Simulation summary

When Si(nPr)Cl3 adsorbed on hydroxylated monoclinic HfO2(-111), with 2.3 terminal OH and 2.3 bridging OH per nm² (intact molecule, surface coverage 0.76 nm^-2) is calculated with r²SCAN+rVV10 (remark: at best metastable, as a reacted form is lower in r2SCAN+rVV10), the shortest bond from adsorbate Cl to surface Hf is 2.68 Å, the shortest bond from adsorbate Si to surface O is 1.71 Å, the shortest hydrogen bond (O-H···Cl, from the surface's H to the acceptor) is 2.24 Å, the largest change in Si-Cl bond length on adsorption is 0.282 Å and the largest change in Si-C bond length on adsorption is 0.016 Å.